DFT results

r2SCAN run on tetragonal Au₅AgPt₂ (space group I4/mmm, No. 139), -3% [110] uniaxial strain, lateral dimensions fixed finished: average nearest-neighbour interatomic distance = 2.827 Å, shortest bond length from Ag to its first coordination sphere = 2.827 Å, maximum first-shell bond length around silver = 2.870 Å